Computed values

MgV₂O₅ in Cmcm by HSE06 -> computed band gap 3.82 eV
wurtzite-stannite Cu₂HgSiSe₄ by r2SCAN -> computed band gap 0.30 eV